Computed values

## Hf2AuC (Pmmn)
r2SCAN meta-GGA results
formation energy: -0.76 eV atom⁻¹